Simulation summary

DFT-PBE gives Na$_3$VTe$_4$ in P$\bar{4}$3m, No. 215 a magnetic moment per atom of 0.00 Bohr magnetons per atom.

DFT-PBE predicts that V$_4$Zn$_5$ in I4/mmm, No. 139 has a magnetic moment per atom of 0.00 Bohr magnetons per atom.